Simulation summary

1. C-type yttrium oxide, ruthenium incorporated on the yttrium sublattice (site 1 of 2), 1 in 16: MVS net μ_spin per cell 0.999 μB, highest spin magnetic moment among all atomic sites 0.832 μB
2. wurtzite aluminum nitride, manganese incorporated on the aluminum sublattice, 1 in 36: r2SCAN+rVV10 net μ_spin per cell 4 μB, highest spin magnetic moment among all atomic sites 3.284 μB